With ωB97M-V//ωB97X-D3(BJ), we obtain for the gas-phase dissociative electron attachment e⁻ + Nb(NtBu)(OH)3 → Nb(OH)3⁻ + NtBu (remark: not checked against measurements) a minimum energy thermochemically required for the reaction at 0 K of 5.20 eV. With optB88-vdW//r2SCAN+rVV10, we obtain for the reaction MoO2Cl2 → MoO2Cl* + Cl* at a full inhibitor layer of pyridine (bound by pyridine → pyridine*; 2.5 per nm²), less one molecule per cell, on bare (0001) face of ruthenium (1.57 nm² cell) (remark: not checked against measurements) a final-state energy with products adsorbed, relative to reactants at infinite separation of -3.54 eV. With PBEsol at r2SCAN's lattice, we obtain for interstitial N in monoclinic HfO2 [P21/c] (charge +3, C1 symmetry) an average distance between the defect N atom and 2 neighboring O atoms of 1.280 Å. With rev-vdW-DF2, we obtain for F-precovered Mo(110) (10.7 F per nm²) with adsorbed COOH (1.12 nm² cell) (remark: this method missed its lab check on clean surfaces; the layer rearranges into a higher form than its reference, and a lower one may exist; the layer has a lower arrangement that the search missed) a formation energy relative to H2O(g), CH4(g) and H2(g) of 0.54 eV and an adsorption energy penalty vs. the clean surface (positive = weaker binding) of -0.02 eV. Calculations on the gas-phase dissociative ionization e⁻ + BaI → Ba + I⁺ + 2 e⁻ with r2SCAN-D4//ωB97X-D3(BJ) (remark: not checked against measurements; the neutral has a lower form) yield a minimum energy thermochemically required for the reaction at 0 K of 14.01 eV. Calculations on an O atom (neighbours Ga at 1.87 Å (which has 3 O), Zn at 1.94 Å (5 O), Zn at 2.02 Å (4 O), Zn at 2.32 Å (4 O); 2.11 Å from the defect) at an O vacancy holding one H (charge 0; as H on metal; the missing O was bonded to 1 Ga and 2 Zn; nearest metals Zn at 1.4 Å, Zn at 2.0 Å, Ga at 2.6 Å, Ga at 3.2 Å and Zn at 3.5 Å) in non-crystalline Ga-Zn oxide of metal composition Ga:Zn = 1:2 with LAK on r2SCAN geometries (remark: a learned potential made the glass; this form is never the stable one in HSE06) yield a s-like net spin within the atom's PAW radius of 0.003 electrons and a l = 1 projected spin population in the atom's PAW augmentation sphere of 0.066 electrons. With LDA, we obtain for a rutile cell of 16 TiO2 formula units with 2 Ti replaced with Al and 1 O atom removed (lowest arrangement found, (110) film strained 50% of the way to the lattice of SnO2, space group Cm, the ideal rutile cell's axes a ≤ b, single domain at 0 K and fixed strain) (remark: the same calculation in r2SCAN+rVV10 missed its lab check; the rutile cell can't hold a distortion that may lower it; for one orientation of the dopants; the cell is polar, so this may be a frozen ferroelectric's response; undoped rutile TiO2 comes out much too soft) a minimum principal static relative permittivity of 41.6, a middle eigenvalue of the static dielectric tensor of 166 and a largest eigenvalue of the static dielectric tensor of 201. Calculations on a regular Si-O bond near the interface of SiO2 on Si(001) (0.7 Å into the amorphous SiO2 from interface 1, total charge 0, reaction: among the atoms of Si-O + H2O, a step that breaks O-H and forms Si-O and O-H) with HISS (remark: one path at one site in one model; the reactants have a lower arrangement; not checked against measurements) yield a reaction energy ΔE_r (E_FS − E_IS) of 0.83 eV. Calculations on Si3Ge (P-4m2) with Al on 3.12% of the Ge sites (3.8×10²⁰ cm⁻³) (ordered alloy, periodic array of neutral dopants, at the undoped r2SCAN lattice, no spin-orbit coupling) with TASK on r2SCAN geometries (remark: the same calculation in HSE06 missed its lab check) yield a theoretical Δ(E_C − E_V) of the pristine host with the same density p of jellium-compensated holes of 0.008 eV, an optical mass of the pristine host at the same hole density with compensating jellium of 0.295 m0 and an unscreened plasma frequency ħω_p (undoped host, same hole density, compensating jellium) of 1.33 eV. Calculations on perovskite SrSnO3 ((111) film at +2% biaxial strain, space group P21/c, pseudocubic axes a ≤ b ≤ c, single domain at 0 K and fixed strain) with r2SCAN+rVV10 with PBEsol's Born charges and ε∞ (remark: not checked against measurements) yield a minimum principal static relative permittivity of 15.3, a middle eigenvalue of the static dielectric tensor of 17.9 and a largest eigenvalue of the static dielectric tensor of 18.1. Calculations on gaseous CHFClBr (name: bromochlorofluoromethane) with CCSD(T)//ωB97X-D3(BJ) (remark: not checked against measurements; not a one-electron transition, so may not be a spectrum's first strong band) yield an anion vertical detachment energy (anion consists of loosely bound fragments) of 3.81 eV. Calculations on an O substitutional on N neighboring an interstitial F atom in wurtzite gallium mononitride [P63mc] (charge +1, spin 1/2, about C1 symmetry, nucleus: Ga with 4 N at 1.89 to 1.95 Å, 1.89 Å from the atom with the most spin) with r2SCAN on HSE06 geometries (remark: this charge is never the stable one) yield a ⁶⁹Ga quadrupole coupling constant of 16.7 MHz and a Voronoi spin population of the atom of -0.005 electrons. Calculations on H2O/HfSi(210) (Si termination, lattice parameters b < c < a) with detailed balance with unit sticking on RPBE//rev-vdW-DF2 (remark: the same calculation in rev-vdW-DF2 missed its lab check on binding energies) yield a log10 k_des (s⁻¹) at 200 °C of 9.7, a log10 k_des (s⁻¹) at 300 °C of 10.6 and a log10 k_des (s⁻¹) at 400 °C of 11.2. With r²SCAN, we obtain for InAs (F-43m) with Be on 3.7% of the In sites (6.6×10²⁰ cm⁻³) (periodic array of neutral dopants, at the undoped r2SCAN+rVV10 lattice, no spin-orbit coupling) (remark: not checked against measurements) a ratio of doped to pristine band group velocity at the Fermi level, with supercell folding corrected for of 0.97, a Bloch spectral weight of the unfolded band at the Fermi level E_F of 98 %, a contribution of beryllium orbitals to the band on the Fermi surface (FS) of 0.4 % and a fraction of the band on the replaced host atom prior to doping, at the Fermi surface of 1.0 %. With B2GP-PLYP-D3(BJ)//ωB97X-D3(BJ), we obtain for the gas-phase electron-impact dissociative ionization e + OsCl4 → OsCl3⁺ + Cl + 2e (remark: not checked against measurements; a ground state's spin is unsure) a minimum energy thermochemically required for the reaction at 0 K of 11.44 eV. With HSE06-D3(BJ)//r2SCAN+rVV10, we obtain for the reaction SiH2Cl2(g) → SiHCl2* + H* (dissociative adsorption) at the two atoms of one dimer (bare Ge and bare Ge) on clean, 2×1-reconstructed three-layer Ge film on Si(001) (2.36 nm² cell) (remark: r2SCAN+rVV10 missed its lab check on barriers) a ΔE‡ (from the adsorbed state) of 0.62 eV, a ΔE_TS with reactants at infinite separation as reference of 0.07 eV, a reverse activation energy of 1.88 eV and an energetic span δE, max(E_j − E_i) with state j after state i of 0.62 eV.